Calculated properties

When Ni on Si's site in diamond cubic Si (space group Fd-3m) (charge -1, 1 unpaired electron, no free-carrier scattering, 1e20 defects/cm³) is calculated with HSE06 (partly with r2SCAN force constants) + T-matrix and Boltzmann transport (remark: the same calculation in r2SCAN missed its lab check on dopants that give free carriers; leaves out scattering by the defect's spin or reorientation; rough, as its electronic state depends on the k-points), the lattice thermal conductivity at 300 K (free paths limited by boundaries to 20 nm) is 11.5 W/(m K), the lattice thermal conductivity at 300 K (free paths limited by boundaries to 100 nm) is 19.0 W/(m K) and the lattice thermal conductivity at 300 K (free paths limited by boundaries to 1000 nm) is 24.0 W/(m K). We ran HSE06 on r2SCAN geometries on an O atom (bonded to 1 Ga and 2 Zn; 3.53 Å from the defect) at an O vacancy holding one H (charge +1; as H on metal; the missing O was bonded to 2 Ga and 1 Zn; nearest metals Ga at 1.9 Å, Ga at 2.0 Å, Zn at 2.6 Å, Zn at 3.0 Å and Zn at 3.4 Å) in a-Ga-Zn-O (cation ratio Ga:Zn = 1:5) (remark: such values missed their lab check; a learned potential made the glass) and found that its quadrupole coupling C_Q of ¹⁷O is 5.81 MHz. We ran PBEsol on rescaled r2SCAN geometries on the bound He–vacancy pair, with the vacancy on the Ti site, in hexagonal pentatitanium trisilicide (Ti5Si3) (space group P6_3/mcm, no. 193) (energetically preferred Ti site, 8 Ti and 6 Si in the coordination shell of He) (remark: not checked against measurements) and found that its binding energy of interstitial He to the vacancy (positive if they attract, without zero-point energy) is 0.78 eV and its binding energy of interstitial He to the vacancy (positive if they attract, with zero-point energy from r2SCAN) is 0.77 eV. When an O atom (bonded to 2 In and 2 Zn; 3.14 Å from the defect) at an O vacancy (charge +2; the missing O was bonded to 2 In and 2 Zn; nearest metals Zn at 2.2 Å, Zn at 2.2 Å, Ga at 2.7 Å, In at 2.8 Å and In at 2.9 Å) in amorphous In-Ga-Zn oxide (In:Ga:Zn = 1:1:4) is calculated with LAK on r2SCAN geometries (remark: such values missed their lab check; a learned potential made the glass; the sign means little, as η is near 1), the quadrupole coupling C_Q of ¹⁷O is -3.12 MHz. When C on O's site next to Ta on Hf's site in monoclinic HfO2 (space group P21/c) (charge 0, spin 1/2, on the O site with 4 Hf at a mean 2.20 Å, about C1 symmetry, nucleus: Hf with 6 O at 2.03 to 2.25 Å and 1 C at 2.34 Å, 2.34 Å from the atom with the most spin) is calculated with HSE06 (remark: this charge is never the stable one), the net spin on the atom (in its Voronoi cell) is 0.074 electrons, the net s spin on the atom (in its PAW sphere) is 0.002 electrons, the net p spin on the atom (in its PAW sphere) is 0.007 electrons and the net d spin on the atom (in its PAW sphere) is 0.055 electrons. We ran RPBE//rev-vdW-DF2 on the reaction Al(C2H5)F* → AlF* + C2H5* on Al-terminated Ni2Al3(10-11) (remark: this method puts whole depositions too far uphill) and found that its reaction energy (each species adsorbed separately) is -0.41 eV. When the etch reaction CuCl(s) + PMe3(g) → CuCl(PMe3)(g) of crystalline CuCl (space group F-43m) is calculated with RPBE//r2SCAN+rVV10 (remark: only r2SCAN+rVV10 has a lab check's verdict), the overall reaction energy per atom removed is -0.80 eV. When As(Si)–Vac(Si) in 4H-silicon carbide (space group P6_3mc, no. 186) (h and k Si sites, moment 2 μB for q = +1 and 3 μB for q = 0, metastable structure for q = +1) is calculated with HSE06 + one-dimensional multiphonon theory (remark: the same atoms are lower as another defect; may be a broken-symmetry spin state; the spin is unsure; such values missed their lab check badly, and real capture can be far faster), the direct multiphonon capture cross-section at 300 K (hole capture at charge 0) is 6.4e-17 cm², the direct multiphonon capture cross-section at 150 K (hole capture at charge 0) is 6.2e-17 cm², the direct multiphonon capture cross-section at 450 K (hole capture at charge 0) is 8.2e-17 cm², the direct multiphonon capture coefficient at 300 K (hole capture at charge 0) is 5.8e-10 cm³/s and the activation energy of the capture cross-section near 300 K (hole capture at charge 0) is 0.01 eV. We ran ωB97M-V//ωB97X-D3(BJ) on the gas-phase dissociative ionization e⁻ + As(NH2)(OtBu)2 → As(NH2)(OtBu) + OtBu⁺ (rearranged) + 2 e⁻ (remark: not checked against measurements) and found that its thermochemical threshold energy at 0 K is 9.10 eV. When thermal ALD of Ir on Ir(111) from Ir(hfac)(CO)2, then H2O2 (doses: 10 Pa for 2 s then 100 Pa for 10 s, with 5 s purges, hfac: hexafluoroacetylacetonate) is calculated with a mean-field microkinetic model on optB88-vdW//rev-vdW-DF2 (worse than guessing on published processes) (remark: this model missed its lab check; the model has no sink for the precursor's carbon, so any that stays limits growth; self-limited growth, with solid IrO2 favoured), the net Ir growth per cycle (200 °C) is 0.38 atoms/nm². When one impact of a neutral 15 eV Ar atom on substrate-free single-layer h-BN (incident along the normal, aimed at a point 0.1 Å from the highest B atom, on a line that passes 0.10 Å from B at the top and 1.38 Å from N at the top, slab at 0 K) is calculated with RPBE molecular dynamics (remark: not checked against measurements; one trajectory, not a mean), the greatest depth of the Ar (below the host's highest atom, negative above it) is -1.13 Å and the greatest recoil energy of any of the slab's atoms is 2.03 eV. When the reaction N-Ta(NH2)(NMe2)3* + NH3 → N-Ta(NH2)2(NMe2)2* + HNMe2 (co-reactant's ligand exchange; following N-H* + Ta(NMe2)5 → N-Ta(NMe2)4* + HNMe2 and then N-Ta(NMe2)4* + NH3 → N-Ta(NH2)(NMe2)3* + HNMe2; the grafted Ta is bonded to one NH of the surface) on β-Si3N4(0001) with 6.0 NH2 and 6.0 NH per nm² (1.50 nm² cell) is calculated with HSE06-D3(BJ)//r2SCAN+rVV10, the lowest unoccupied level of the slab (after the step, with any gaseous product gone, relative to vacuum) is -0.91 eV.